DFT results

YSc2Al3N6 (Cm) by HSE06 => theoretical energy gap 2.07 eV
Bi3SbSe6, 2D sheet by HSE06 => theoretical energy gap 1.23 eV
Pb2SnSi3Ge6 (P31m), (10-10) surface plane, 6.2 Å film by r2SCAN => theoretical energy gap 0.00 eV
beta-Ga2O3, (100) surface plane, 6.1 Å film by PBE => theoretical energy gap 2.03 eV [experimental value: bulk Ga2O3 (β, C2/m): optical gap 4.7 eV (single crystal, (100) face, UV transmission)]